{"formula": "BaMg2O3", "sg": "Immm", "xc": "DFT (r2SCAN)", "calculated smallest direct gap [eV]": 4.022}
{"formula": "HfNH(110) surface", "sg": "F-43m", "case": "5.2 Å film", "xc": "DFT (PBEsol)", "calculated smallest direct gap [eV]": 1.276}